{"formula": "monoclinic Gd3CI3", "sg": "#11", "xc": "DFT-HSE06", "largest spin moment on one atom [μB]": 7.114}
{"formula": "cubic uranium arsenide(110) slab", "sg": "#221", "case": "thickness t = 7.3 Å", "xc": "DFT-HSE06", "remark": "doubtful: the result may have an error that comes from the set-up or the analysis", "largest spin moment on one atom [μB]": 2.519}
{"formula": "rhombohedral TaIrCoAl", "sg": "#160", "xc": "DFT-PBEsol", "largest spin moment on one atom [μB]": 1.285}
{"formula": "orthorhombic Cs5HBr4", "sg": "#69", "case": "Se_Br (site 2 of 2), substituted fraction x = 1/12", "xc": "WC", "remark": "doubtful: differences from other cells or methods may come from unequal k-meshes, smearings or other settings", "largest spin moment on one atom [μB]": 0.248}
{"formula": "orthorhombic triuranium octoxide(100) slab", "sg": "#65", "case": "thickness t = 3.5 Å", "xc": "HSE12", "largest spin moment on one atom [μB]": 0.853}
{"formula": "monoclinic nickel tungstate(010) slab", "sg": "#13", "case": "thickness t = 11.2 Å", "xc": "r2SCAN+rVV10", "remark": "not the ground state", "largest spin moment on one atom [μB]": 1.686}
{"formula": "monoclinic AgTl2CrCl6", "sg": "#12", "xc": "DFT-PBEsol", "largest spin moment on one atom [μB]": 2.742}
{"formula": "MoSn4S10", "sg": "C2/m", "case": "sheet, 1 layer", "xc": "HISS", "largest spin moment on one atom [μB]": 1.550}
{"formula": "triclinic TaV2MoO6", "sg": "#1", "xc": "DFT-PBEsol", "remark": "doubtful", "largest spin moment on one atom [μB]": 1.541}
{"formula": "monoclinic Mg5VO6(010) slab", "sg": "#12", "case": "thickness t = 13.4 Å", "xc": "r2SCAN+D3(BJ)-ATM", "largest spin moment on one atom [μB]": 2.373}
{"formula": "monoclinic Ba2CuP2O8(001) slab", "sg": "#12", "case": "thickness t = 13.2 Å", "xc": "DFT-PBEsol", "remark": "not the ground state", "largest spin moment on one atom [μB]": 0.616}
{"formula": "TlCrOsO6", "sg": "P312", "case": "(11-20) surface, 10.2 Å film", "xc": "DFT-HSE06", "largest spin moment on one atom [μB]": 2.003}
{"formula": "orthorhombic FeAs2O", "sg": "#26", "xc": "r2SCAN+rVV10", "largest spin moment on one atom [μB]": 3.182}
{"formula": "monoclinic Cs2KCr3Te6", "sg": "#12", "xc": "B3LYP", "largest spin moment on one atom [μB]": 3.318}
{"formula": "Fe8N", "sg": "I4/mmm", "case": "(101) surface, 4.1 Å film", "xc": "HISS", "largest spin moment on one atom [μB]": 3.285}
{"formula": "CoO8Cl2", "sg": "R-3", "xc": "r2SCAN+SOC", "largest spin moment on one atom [μB]": 2.710, "largest orbital moment on one atom, in size [μB]": 0.087}